A neutral iron-site vacancy in Fe2LaCaO6 (R32) (40-atom supercell, referenced to the pure elements) was studied in HSE06 (remark: doubtful: it includes the strain energy of another functional's geometry), where its ΔE_f equals 5.97 eV. A neutral Zn vacancy (site 2 of 3) in MgCdZn3O5 (Cm) (30-atom cell, from the pure elements) was studied in r²SCAN, where its ΔE_f equals 6.41 eV. A neutral cadmium-site vacancy in OsCdF6 (R-3) (32-atom supercell, referenced to the pure elements) was studied in SevenNet-0 (machine-learned potential), where its ΔE_f equals 2.53 eV. A neutral O vacancy in hexagonal LaH3O3 (P63/m) (28-atom cell, from the pure elements) was studied in HSE06 (remark: doubtful: it includes the strain energy of another functional's geometry), where its ΔE_f equals 3.90 eV. Within BLYP, a neutral zinc-site vacancy in ZnCdMg4O6 (C2/m) (48-atom supercell, referenced to the pure elements) (remark: doubtful: it includes the strain energy of another functional's geometry) is found to have a ΔE_f of 3.95 eV. Within SG4, a neutral Sn-on-Rh antisite in Sr2Rh3Sn (R-3m) (24-atom cell, from the pure elements) (remark: doubtful: it includes the strain energy of another functional's geometry) is found to have a ΔE_f of -0.47 eV. A neutral H interstitial in Ba2MgSeO6 (Fm-3m) (40-atom cell, from the pure elements) was studied in WC (remark: doubtful: it includes the strain energy of another functional's geometry), where its ΔE_f equals -0.18 eV. Neutral antisite scandium on the gallium sublattice in Ga2CuSc2 (P4/mbm) (30-atom supercell, referenced to the pure elements) was studied in PBEsol, where its ΔE_f equals 1.75 eV. Within r²SCAN, a neutral aluminum-site vacancy in AlFeSr2O6 (P4/mmm) (40-atom supercell, referenced to the pure elements) (remark: doubtful: it includes the strain energy of another functional's geometry) is found to have a ΔE_f of 13.18 eV. A neutral zirconium-site vacancy in Al5Ti2Zr (C2/m) (32-atom supercell, referenced to the pure elements) was studied in r²SCAN, where its ΔE_f equals 3.02 eV. Neutral oxygen in an interstitial position in NbHf4CN4 (Cm) (30-atom supercell, referenced to the pure elements) was studied in optB88-vdW (remark: doubtful: it includes the strain energy of another functional's geometry), where its ΔE_f equals -0.63 eV. Within HSE06, a neutral tungsten-site vacancy in MoW4O12 (I4/mmm) (34-atom supercell, referenced to the pure elements) (remark: doubtful: it includes the strain energy of another functional's geometry) is found to have a ΔE_f of -2.92 eV.